Computed values

We ran DFT (r2SCAN) on the (0001) surface of Ni₂Pt₇ (space group P3̄1m, #162) (terminated by 3 Pt, with Ni₂Pt beneath) and found that its perpendicular relaxation of the outermost platinum atoms away from the slab's central plane is -0.03 angstrom.
When the (311) surface of rock-salt vanadium nitride (terminated by half a layer of V, with N beneath) is calculated with DFT (r2SCAN), the perpendicular relaxation of the outermost vanadium atoms away from the slab's central plane is -0.33 angstrom.
When the (100) surface of TiPtSi (space group Pnma, #62) (Ti-terminated, with Pt beneath) is calculated with DFT (r2SCAN), the perpendicular relaxation of the outermost titanium atoms away from the slab's central plane is -0.34 angstrom.
We ran DFT (r2SCAN) on the (010) surface of TiO(SO4)·H2O (space group P212121) (ending in O over Ti, O, O, O, OSH2, O, O, OSH2, O, O, O, Ti, O, O, Ti, O, O, O and OSH2) and found that its perpendicular relaxation of the outermost oxygen atoms away from the slab's central plane is -0.05 angstrom.
When the (100) surface of LaZn2AlGe (space group P4/nmm) (ending in LaZn2AlGe over LaZn2AlGe) is calculated with DFT (r2SCAN), the perpendicular relaxation of the outermost lanthanum atoms away from the slab's central plane is -0.10 angstrom, the perpendicular relaxation of the outermost zinc atoms away from the slab's central plane is 0.09 angstrom, the perpendicular relaxation of the outermost aluminum atoms away from the slab's central plane is 0.01 angstrom and the perpendicular relaxation of the outermost germanium atoms away from the slab's central plane is 0.03 angstrom.
We ran DFT (r2SCAN) on the (001) surface of Zr2Ni2GaBi (space group I-42d) (ending in half a plane of Ni over Zr) and found that its perpendicular relaxation of the outermost nickel atoms away from the slab's central plane is -0.30 angstrom.
When the (001) surface of M'-dysprosium tantalate (O-terminated, with O and DyTa beneath) is calculated with DFT (r2SCAN), the perpendicular relaxation of the outermost oxygen atoms away from the slab's central plane is -0.19 angstrom.
We ran DFT (r2SCAN) on the (010) surface of HfZrO4 (space group Cmmm) (ending in O over HfZrO2) and found that its perpendicular relaxation of the outermost oxygen atoms away from the slab's central plane is 0.03 angstrom.
We ran r2SCAN+rVV10 on the (112) surface of RbBa₄Sb₃O (space group I4/mcm, #140) (terminated by half a layer of Rb₂O₂, with Ba beneath) and found that its perpendicular relaxation of the outermost rubidium atoms away from the slab's central plane is -0.06 angstrom and its perpendicular relaxation of the outermost oxygen atoms away from the slab's central plane is -0.56 angstrom.
When the (011̄2) surface of MgCrF₆ (space group R3̄, #148) (F-terminated, with 2 F beneath) is calculated with r2SCAN+U, the perpendicular relaxation of the outermost fluorine atoms away from the slab's central plane is 0.07 angstrom.
When the (112̄0) surface of hexagonal barium vanadium sulfide (space group P6₃/mmc, #194) (S-terminated, with BaVS beneath) is calculated with DFT (r2SCAN), the perpendicular relaxation of the outermost sulfur atoms away from the slab's central plane is -0.08 angstrom.
We ran DFT (r2SCAN) on the (101̄0) surface of GaTi₃N₂ (space group P6₃/mmc, #194) (terminated by 0.5 Ga (out of GaTi), with Ti (out of TiN), N (out of TiN), Ga₀.₅Ti (out of GaTi) and TiN beneath) and found that its perpendicular relaxation of the outermost gallium atoms away from the slab's central plane is -0.26 angstrom.
We ran r2SCAN+rVV10 on the (0001) surface of PtTe (space group R3̄m, #166) (Te-terminated, with Pt beneath) and found that its perpendicular relaxation of the outermost tellurium atoms away from the slab's central plane is 0.00 angstrom.
When the (100) surface of LaAgSb₂ (space group P4/nmm, #129) (LaAgSb₂-terminated, with LaAgSb₂ beneath) is calculated with r2SCAN+rVV10, the perpendicular relaxation of the outermost lanthanum atoms away from the slab's central plane is -0.21 angstrom and the perpendicular relaxation of the outermost silver atoms away from the slab's central plane is -0.39 angstrom.
When the (100) surface of Pr4Bi3 (space group I-43d) (ending in half a plane of Bi over 2 Pr) is calculated with r2SCAN+rVV10, the perpendicular relaxation of the outermost bismuth atoms away from the slab's central plane is -0.09 angstrom.
We ran DFT (r2SCAN) on the (001) surface of AgCu₂TaS₄ (space group P4̄2m, #111) (terminated by half a layer of Ag, with 2 S beneath) and found that its perpendicular relaxation of the outermost silver atoms away from the slab's central plane is -0.20 angstrom.
When the (130) surface of Hf₃SiN (space group Cmcm, #63) (Si-terminated, with Hf beneath) is calculated with DFT (r2SCAN), the perpendicular relaxation of the outermost silicon atoms away from the slab's central plane is 0.13 angstrom.
When the (112̄0) surface of Zn₄CoO₅ (space group P3m1, #156) (Zn₄CoO₅-terminated, with Zn₄CoO₅, pattern: 1 of 2 that end so beneath) is calculated with r2SCAN+U, the perpendicular relaxation of the outermost cobalt atoms away from the slab's central plane is -0.17 angstrom, the perpendicular relaxation of the outermost oxygen atoms away from the slab's central plane is 0.00 angstrom and the perpendicular relaxation of the outermost zinc atoms away from the slab's central plane is -0.24 angstrom.
When the (010) surface of LaAgIn₂ (space group Cmcm, #63) (Ag-terminated, with 2 In beneath) is calculated with DFT (r2SCAN), the perpendicular relaxation of the outermost silver atoms away from the slab's central plane is -0.38 angstrom.
We ran DFT (r2SCAN) on the (101) surface of SrPtIn (space group Pnma, #62) (SrPt-terminated, with Sr beneath) and found that its perpendicular relaxation of the outermost platinum atoms away from the slab's central plane is -0.33 angstrom and its perpendicular relaxation of the outermost strontium atoms away from the slab's central plane is 0.07 angstrom.
When the (010) surface of gadolinium pyrosilicate (space group P2₁/c, #14) (terminated by O (out of GdO), with half a layer of O, half a layer of O, Si, O, Gd (out of GdO) and GdSiO beneath) is calculated with DFT (r2SCAN), the perpendicular relaxation of the outermost oxygen atoms away from the slab's central plane is -1.46 angstrom.
We ran r2SCAN+rVV10 on the (20-3) surface of Pb2CdO2Cl2 (space group C2/m) (ending in Cl over O) and found that its perpendicular relaxation of the outermost chlorine atoms away from the slab's central plane is 0.13 angstrom.
We ran DFT (r2SCAN) on the (100) surface of B32 lithium aluminide (LiAl-terminated, with LiAl beneath) and found that its perpendicular relaxation of the outermost lithium atoms away from the slab's central plane is 0.39 angstrom and its perpendicular relaxation of the outermost aluminum atoms away from the slab's central plane is -0.04 angstrom.
When the (0001) surface of 1T-zirconium disulfide (space group P3̄m1, #164) (S-terminated, with Zr beneath) is calculated with r2SCAN+rVV10, the perpendicular relaxation of the outermost sulfur atoms away from the slab's central plane is 0.01 angstrom.